Computed values

LaIn14As (space group #123), wavelength: 532, thickness: 10 by r2SCAN+rVV10 -> lowest principal plasma energy 2.36 eV, ω_p,mid/ω_p,max (principal values) 1, reflectance at 532 nm 88 %, plasmonic quality factor −ε_1/ε_2 at 532 nm 2.56, L* colour parameter 95, color coordinate a* 0.00
HgTaS2 (space group #194), wavelength: 633, thickness: 10 by r²SCAN -> lowest principal plasma energy 0.83 eV, ω_p,mid/ω_p,max (principal values) 1, optical transmission window width above the lowest-energy plasmon 0.63 eV, reflectance at 633 nm 34 %, plasmonic quality factor −ε_1/ε_2 at 633 nm 0.00, L* colour parameter 66
V3C8O6 (space group #162) by r²SCAN -> lowest principal plasma energy 0.11 eV, ω_p,mid/ω_p,max (principal values) 1, total solar absorptance of a smooth, flat surface 69 %, T_vis (daylight, 200 nm thick film) 18 %, plasmonic quality factor −ε_1/ε_2 at 555 nm 0.00, reflectance at 555 nm 17 %
La4Ti2W7O27 (space group #150), wavelength: 633, thickness: 10 by r²SCAN -> lowest principal plasma energy 1.37 eV, ω_p,mid/ω_p,max (principal values) 1, optical transmission window width above the lowest-energy plasmon 1.73 eV, reflectance at 633 nm 67 %, plasmonic quality factor −ε_1/ε_2 at 633 nm 2.27, L* colour parameter 56
PbLuMn2Te8 (space group #38) by r2SCAN+rVV10 -> lowest principal plasma energy 0.13 eV, ω_p,mid/ω_p,max (principal values) 0.99, total solar absorptance of a smooth, flat surface 48 %, T_vis (daylight, 10 nm thick film) 57 %, plasmonic quality factor −ε_1/ε_2 at 633 nm 0.00, reflectance at 633 nm 22 %